Calculated properties

When Cr₂S₃ in #167 is calculated with r²SCAN+rVV10, the theoretical density is 3.93 g/cm³ and the atomization energy per atom is 4.40 eV atom⁻¹. As measured, Cr2S3 (phase not stated) has a density of 3.8 g/cm³ and a cohesive energy of 4.05 eV per atom (heats of formation).